Calculated properties

The reaction AsH2C(CH3)3(g) → AsHC(CH3)3* + H* (dissociative adsorption) at two top atoms that surface each other across a trough (bare Si and bare Si) on hydrogen-passivated silicon (110) surface outside the reaction site (1.25 nm² supercell) was studied in rev-vdW-DF2//r2SCAN+rVV10 (remark: not checked against measurements; that state lies past the path's highest saddle), where its adsorption energy before reaction (negative if bound) equals -1.17 eV.

The reaction O-H* + Hf(MeCp)2Me(OMe) → O-Hf(MeCp)2(OMe)* + CH4 (first ligand exchange) on α-cristobalite SiO2(101) with 4.9 single silanols per nm² (1.63 nm² cell) was studied in r2SCAN+rVV10 (remark: not checked against measurements), where its adsorption energy before reaction (negative if bound) equals -1.20 eV, its reaction energy (from the separated reactants to the separated products) equals -2.55 eV, its reaction energy (from the separated reactants to the separated products, at the best site found) equals -2.66 eV, its reaction energy (from the separated reactants to the adsorbed products, before desorption) equals -2.59 eV and its desorption energy of the gaseous product equals 0.04 eV.

The reaction Ge2H6(g) + H* → GeH3* + GeH4(g) (exchange with a surface group; the molecule's Ge atom gives one of its own H atoms to the leaving group, and takes the surface's) at a surface Si atom on H-passivated Si$_{0.75}$Ge$_{0.25}$(001)-(2×1) strained to the Si lattice constant (−1.0%) (2.36 nm² supercell) was studied in HSE06-D3(BJ)//r2SCAN+rVV10 (remark: not checked against measurements; one random arrangement of the alloy), where its adsorption energy before reaction (negative if bound) equals -0.56 eV, its reaction energy (from the separated reactants to the separated products) equals -0.27 eV, its reaction energy (from the separated reactants to the adsorbed products, before desorption) equals -0.50 eV and its desorption energy of the gaseous product equals 0.23 eV.

Within r2SCAN+rVV10, the reaction Ge2H6(g) + H* → GeH3* + GeH4(g) (exchange with a surface group; the molecule's Ge atom gives one of its own H atoms to the leaving group, and takes the surface's) at a surface Ge atom next to Ge on H-covered Si(001)-2×1 (2.36 nm² supercell) (remark: not checked against measurements) is found to have an adsorption energy before reaction (negative if bound) of -0.35 eV, a reaction energy (from the separated reactants to the separated products) of -0.27 eV, a reaction energy (from the separated reactants to the adsorbed products, before desorption) of -0.47 eV and a desorption energy of the gaseous product of 0.20 eV.